Simulation summary

low-density non-crystalline InGaZnO₄ (mass density 5.24 g/cm³), O atom (bonded to 1 In, 1 Ga and 1 Zn at 1.82 to 2.09 Å) (the higher in coupling of 2 such), defect-free, quenched sample 5 / DFT (r2SCAN) (remark: such values missed their lab check; a learned potential made the glass; the sign means little, as η is near 1) / ¹⁷O NMR quadrupolar coupling parameter C_Q: 5.49 MHz / EFG asymmetry parameter η: 0.93